First-principles data

PBEsol gives LaHfAs2 (space group R-3m) a density of states N(E) averaged over approximately EF ± 0.2 eV of 0.397 states/eV per atom and an average electron speed at the Fermi level of 6.144 10⁵ m/s.
r2SCAN predicts that Pd4CuIn (space group C2/m) has a density of states N(E) averaged over approximately EF ± 0.2 eV of 0.382 states/eV per atom.
GAM gives a two-dimensional crystal of NiPSe3 (space group C2/m) (2-layer-thick film) (remark: not the ground state) a density of states N(E) averaged over approximately EF ± 0.2 eV of 0.461 states/eV per atom, a spin polarization ratio near the Fermi energy of 6.33 % and a largest single-site spin moment (m_max) of 1.049 μB.
PBEsol gives Cs2OsCl5Br (space group I4mm) a density of states N(E) averaged over approximately EF ± 0.2 eV of 0.699 states/eV per atom, a spin polarization ratio near the Fermi energy of -99.96 %, a shear modulus (VRH average) of 6.27 GPa, an E_Hill of 15.95 GPa, a stiffness matrix element C11 of 21.67 GPa and a stiffness matrix element C12 of 5.92 GPa.
r2SCAN+SOC gives the (100) Ba6Mg2In surface (space group Fmmm) (slab thickness = 6.1 Å) a density of states N(E) averaged over approximately EF ± 0.2 eV of 1.010 states/eV per atom.
rVV10 gives BaPd2P4 (space group I4/mmm) a density of states N(E) averaged over approximately EF ± 0.2 eV of 0.295 states/eV per atom.
r2SCAN predicts that the (100) RuCuAl4 surface (space group P4/nbm) (slab thickness = 11.9 Å) (remark: doubtful) has a density of states N(E) averaged over approximately EF ± 0.2 eV of 0.375 states/eV per atom.
HSE03 predicts that the (001) surface of HfZrSn (space group P4/nmm) (7.9 Å film) has a density of states N(E) averaged over approximately EF ± 0.2 eV of 0.471 states/eV per atom.
r2SCAN gives the (010) WPt2 surface (space group Immm) (slab thickness = 5.9 Å) a density of states N(E) averaged over approximately EF ± 0.2 eV of 1.169 states/eV per atom.
r2SCAN+SOC predicts that the (010) surface of TiMo2NbC4 (space group C2/m) (7.7 Å film) has a density of states N(E) averaged over approximately EF ± 0.2 eV of 0.525 states/eV per atom.
r2SCAN gives the (10-11) surface of PtCu6 (space group R-3m) (6.9 Å film) a density of states N(E) averaged over approximately EF ± 0.2 eV of 0.309 states/eV per atom.
r2SCAN gives a (100)-oriented film of TaGeSb (slab thickness of about 7 Å, indexed in the ordered cell, Ta atoms nearest the surface replaced with V) a density of states N(E) averaged over approximately EF ± 0.2 eV of 0.334 states/eV per atom, a spin polarization ratio near the Fermi energy of -45.17 % and a largest single-site spin moment (m_max) of 1.970 μB.
PBEsol predicts that the (101) Mn3B2 surface (space group P4/mbm) (slab thickness = 6.4 Å) has a density of states N(E) averaged over approximately EF ± 0.2 eV of 0.865 states/eV per atom, a spin polarization ratio near the Fermi energy of 19.35 % and a largest single-site spin moment (m_max) of 2.780 μB.
HSE12s gives Hf4GaSnN2 (space group P-6m2) a density of states N(E) averaged over approximately EF ± 0.2 eV of 0.330 states/eV per atom.
optB88-vdW gives a (10-10)-oriented film of Nb6CN2 (film thickness ~9 Å, plane indexed on the ordered lattice) a density of states N(E) averaged over approximately EF ± 0.2 eV of 0.725 states/eV per atom.
HSE06 predicts that the (11-20) CoPtGe4 surface (space group R-3m) (slab thickness = 4.1 Å) has a density of states N(E) averaged over approximately EF ± 0.2 eV of 0.346 states/eV per atom.
v2-sregTM gives the (100) Zr4CoNi surface (space group I422) (slab thickness = 6.3 Å) a density of states N(E) averaged over approximately EF ± 0.2 eV of 1.350 states/eV per atom.
HSE06 gives the (001) Nb6Mo5Ru surface (space group Immm) (slab thickness = 6.8 Å) a density of states N(E) averaged over approximately EF ± 0.2 eV of 0.905 states/eV per atom.
PBEsol predicts that MgYPt2 (space group P4/mmm) has a density of states N(E) averaged over approximately EF ± 0.2 eV of 0.323 states/eV per atom, a shear modulus (VRH average) of 42.02 GPa, an E_Hill of 113.5 GPa, a stiffness matrix element C11 of 158.4 GPa, a stiffness matrix element C12 of 112.9 GPa and a stiffness matrix element C13 of 102.5 GPa.
PBEsol gives La2Rh2Zn (space group C2/c) a density of states N(E) averaged over approximately EF ± 0.2 eV of 0.578 states/eV per atom, a shear modulus (VRH average) of 26.42 GPa, an E_Hill of 72.33 GPa, a VRH Poisson's ratio of 0.369, a polycrystalline P-wave velocity of 3.843 km/s and a transverse wave speed cT in a polycrystalline solid of 1.753 km/s.
r2SCAN+D3(BJ)+SOC gives the (001) VPd surface (space group P4/nmm) (slab thickness = 17.8 Å) a density of states N(E) averaged over approximately EF ± 0.2 eV of 1.212 states/eV per atom.
AM05 predicts that the (110) Co8Si surface (space group I4/mmm) (slab thickness = 20.8 Å) has a density of states N(E) averaged over approximately EF ± 0.2 eV of 1.231 states/eV per atom, a spin polarization ratio near the Fermi energy of -62.48 % and a largest single-site spin moment (m_max) of 1.642 μB.
PBEsol gives the (110) D03 Fe3Ge surface (slab thickness = 4.0 Å) a density of states N(E) averaged over approximately EF ± 0.2 eV of 1.031 states/eV per atom, a spin polarization ratio near the Fermi energy of -49.07 % and a largest single-site spin moment (m_max) of 2.644 μB.
HSE12 predicts that Pd3In (space group P63/mmc) has a density of states N(E) averaged over approximately EF ± 0.2 eV of 0.271 states/eV per atom.